Computed values

amorphous InGaZnO4, Ga atom (bonded to 5 O; 3.17 Å from the defect) at interstitial H (charge -1; as a hydroxyl; nearest metals In at 2.4 Å, Zn at 2.5 Å, Ga at 2.6 Å, Zn at 2.9 Å and In at 3.0 Å)
functional: r2SCAN
remark: such values missed their lab check; a learned potential made the glass; the structure isn't a minimum in HSE06; it may ionize in a larger cell; metals trap two of the electrons, and in HSE06 such forms are almost never as stable as charge +1
nuclear quadrupole coupling constant C_Q of ⁷¹Ga: -14.5 MHz
quadrupolar asymmetry parameter ηQ: 0.47